Task: estimate the r2SCAN+rVV10 on rescaled rev-vdW-DF2 geometries result for one I atom in Ru(10-10) (substitutional site, top surface layer) (I does not stay on-site when relaxed) (remark: the same calculation in rev-vdW-DF2 missed its lab check on pure metals; metastable, as the impurity lies lower away from the site).
Answer: reaction energy for substituting I for Ru, consuming HI(g) and yielding ½ H$_2$(g) and Ru(s) -1.36 eV and energy of segregation from the corresponding site 4.6 Å deep to this site (negative if favorable) -5.31 eV

Q: What does DD-RSH-CAM give for a Gd-for-Nb substitution in B-Nb$_2$O$_5$ (remark: a further charge may be stable)?
A: The maximum stable charge state is 0.00 e and the lower limit of the stable charge states is -2 e.

Q: What does CCSD(T)//PBE0-D3(BJ) give for the gas-phase reaction Al(CH3CH(CH2)CH3)2(Me-amd) → Al(CH3CH(CH2)CH2)(Me-amd) + CH3CH(CH3)CH3 (Me-amd: N,N'-dimethylacetamidinate) (remark: the same calculation in ωB97M-V missed its lab check on main-group barriers)?
A: The activation enthalpy at 298 K (one step) is 246.0 kJ mol⁻¹.

Task: estimate the rev-vdW-DF2//r2SCAN+rVV10 result for the reaction Hf(C2H5)2* + F* + C2H6(g) → Hf(C2H5)3* + HF(g) at a top Hf atom (originally bonded to 5 F and 1 O) on amorphous HfO2 with 6.7 F per nm² (1.19 nm² cell) (remark: not checked against measurements; a state may be metastable; one patch of a glass that a learned potential made; the surface is metastable, as it has a lower form).
Answer: ligand-uptake reaction energy 2.78 eV

Q: What does LAK on r2SCAN geometries give for a Zn atom (bonded to 5 O; 2.78 Å from the defect) at an O vacancy (charge +2; the missing O was bonded to 1 In and 2 Ga; nearest metals Ga at 1.9 Å, Ga at 2.2 Å, In at 2.3 Å, Zn at 2.8 Å and Zn at 2.9 Å) in InGaZnO$_4$ in the amorphous state (remark: such values missed their lab check; a learned potential made the glass)?
A: The ⁶⁷Zn NQCC (C_Q) is -17.3 MHz.

Q: What does CCSD(T)//ωB97X-D3(BJ) give for the gas-phase dissociation WOF2 → WF2 + O (remark: not checked against measurements; a ground state's spin is unsure)?
A: The bond cleavage energy at 0 K is 7.52 eV.

Q: What does ωB97M-V without VV10//ωB97X-D3(BJ) give for gaseous SiHEt (name: ethylhydridosilicon)?
A: The permanent dipole moment is 1.59 D.

Task: estimate the a collision-limit estimate on r2SCAN-D4//PBE0-D3(BJ) with Lindemann falloff result for the gas-phase reaction Al(CH3)2F → Al(CH3)2 + F (remark: not checked against measurements).
Answer: log k upper limit (base 10, k in s⁻¹) at 300 °C and 100 Pa N$_2$ -43.1

Q: What does PBEsol give for antipolar orthorhombic Pbca HfO$_2$ with a titanium cation fraction of 25% (zero stress, one Hf$_{24}$Ti$_8$O$_{64}$ special quasirandom structure (SQS)) (remark: not checked against measurements)?
A: The energy difference from the polar Pca2_1 phase, E − E(Pca2_1) is -9.3 meV per formula unit.

Q: What does r2SCAN-D4/SMD//B3LYP-D4 give for the aqueous reaction of H$_3$PO$_4$ with Ge(OH)$_3$-NH$_2$ (a model cluster for the oxidised surface of germanium nitride) that breaks the Ge–N bond (1 M etchant, 3 more waters treated explicitly, associative channel) (remark: this method missed its lab check; the change with temperature is unreliable)?
A: The decadic logarithm of the Eyring–Polanyi rate per bond in s⁻¹ at 80 °C with etchant at 1 mol dm⁻³ is 6.1 and the decadic logarithm of the Eyring–Polanyi rate per bond in s⁻¹ at 160 °C with etchant at 1 mol dm⁻³ is 7.5.

Task: estimate the one-shot HSE06 on r2SCAN+rVV10 orbitals and geometries result for a free-standing (001) film of 6 cation layers cut from polar orthorhombic (Pca21) Hf0.5Zr0.5O2 (polar axis c, Hf and Zr in alternate planes, 1×2 cell, with 2 × (OH⁻ added on the positive face and H⁺ added on the negative face), doped with 2 La for Hf and 1 O vacancy per 53 Å² cell, dopants in the outermost cation layer at the polarization's negative face) (remark: the same calculation in r2SCAN+rVV10 missed its lab check; the doped film is only metastable with the dopants in the middle).
Answer: energy change on moving La from the middle of the film to the given site (negative if favorable) -1.042 eV per La

Task: estimate the PBEsol result for a Cu monomer at a close-packed step on Ta(110) (remark: the same calculation in r2SCAN+rVV10 missed its lab check on metal adatoms).
Answer: adatom adsorption energy at the lower step edge, referenced to the isolated atom (negative if bound) -4.388 eV

Task: estimate the r2SCAN+rVV10 result for the reaction Mo(NtBu)2(NMe2)* + H2 → MoH(NtBu)2* + HNMe2 on amorphous Si3N4 with 4.3 NH2 and 4.3 NH per nm², carrying the product of N-H* + Mo(NtBu)2(NMe2)2 → N-Mo(NtBu)2(NMe2)* + HNMe2 (supercell area of 2.33 nm²) (remark: one patch of a glass that a learned potential made; the reference surface relaxed to a lower form; the slab has a lower form).
Answer: Bader charge of the reacting Mo atom at the transition state 2.26 e and Bader charge of the reacting N atom at the transition state -1.19 e

Q: What does LAK + Landauer transport give for the Σ3 (112) symmetric tilt grain boundary about the [1-10] axis in CsCl-type RuAl, with Sn substituting for Al (GB solute coverage = 2.29 atoms nm⁻²) (remark: the same calculation in r2SCAN missed its lab check on pure metals' clean boundaries; may not be converged)?
A: The change in specific resistance relative to the clean grain boundary is -0.043 fΩ m², the Sharvin-corrected specific resistance is 0.654 fΩ m², the mean electron reflectance is 47.2 % and the Landauer G/A is 0.7213 ×10¹⁵ S/m².

Task: estimate the PBEsol result for In$_2$LiRu in No. 225 (remark: not checked against measurements).
Answer: square of the Drude plasma energy, (ħω_p)² 36.2 eV²

Task: estimate the PBEsol result for w-Al$_{0.67}$Sc$_{0.33}$N:B with B at 8.33% of cation sites ((0001) film, biaxial strain ε = -3%, one quasi-random cation arrangement in an Al$_{28}$Sc$_{16}$B$_4$N$_{48}$ cell) (remark: the same calculation in r2SCAN+rVV10 missed its lab check).
Answer: square of the thickness-mode electromechanical coupling factor k$_t$ 7.3 %

Q: What does rev-vdW-DF2 give for solid Zn(tBu)2 (molecular solid, space group: Pnma, formula units per primitive cell: 4) (remark: this method missed its lab check on differences between like compounds; probably too high, as the crystal has no thermal expansion or disorder; a very soft mode may overstate the entropy and pressure)?
A: The S$_{gas}$ − S$_{solid}$ at 298 K and 1 bar is 193 J/(mol K).

Task: estimate the LDA result for polar orthorhombic (Pca21) HfO2 with N on 1.56% of the anion sites and F on 1.56% of the anion sites (stress-free, Hf32O62NF cell).
Answer: one third of the trace of the static dielectric tensor at fixed strain 20.9, low-frequency dielectric constant along [100], the long axis, at constant strain 18.9, strain-clamped static dielectric constant ε$_{bb}$ 22.9 and polar-axis (c) static dielectric constant, strain-clamped 21.0

Q: What does DD-r2SCAN give for a substitutional Pt atom in Si (spin state with total moment 0 μB for defect charge 0 and 1 μB for defect charge -1) (remark: the spin is unsure)?
A: The offset ΔQ of the potential energy curve minima for charge states 0 and -1 is 2.36 amu^½ Å and the ΔR$_{max}$ between charge states 0 and -1 is 0.15 Å.

Task: estimate the PBE0-D3(BJ) result for gaseous BiMe2(SMe).
Answer: r(Bi-C) between the central atom and the ligand 2.250 Å, r(Bi-S) between the central atom and the ligand 2.518 Å, q(Bi) of the central atom, IAO 0.74 e and Q$_{Bader}$ of the central Bi 1.01 e

Task: estimate the scalar-relativistic r2SCAN result for the isolated neutral Zr–Pt diatomic system (spin-polarized (unrestricted), lowest state found).
Answer: ⟨S²⟩ at 0.35 Å 1.00, ⟨S²⟩ at 0.4 Å 2.01, ⟨S²⟩ at 0.45 Å 6.01, ⟨S²⟩ at 0.5 Å 6.01, ⟨S²⟩ at 0.6 Å 6.01 and ⟨S²⟩ at 0.7 Å 2.33

Q: What does rev-vdW-DF2 give for a vacancy of W in free-standing monolayer WSSe (Janus 2H)?
A: The thermodynamically stable charge state with the Fermi level at mid-gap is 0.00 e.

Q: What does B3LYP-D4/C-PCM with no outer waters give for the dication [In(C$_2$H$_7$NO)(OH)(H$_2$O)$_3$]²⁺ in water (distorted octahedral, singlet, ligand bound by 1 alcohol OH and 1 amine N, protonated at coordinated alcohol O; ligand, in any protonation state: ethanolamine)?
A: The max. harmonic vib. freq. is 3806 1/cm.

Q: What does r2SCAN+rVV10 give for w-Al$_{0.75}$Sc$_{0.25}$N:Y with Y at 16.7% of cation sites ((0001) film, in-plane biaxial strain -3%, a single quasi-random Al$_{28}$Sc$_{12}$Y$_8$N$_{48}$ configuration, best (lowest) unconstrained path found for reversing P in 48 f.u.) (remark: not checked against measurements)?
A: The energy barrier for polarization reversal is 53.2 meV per formula unit.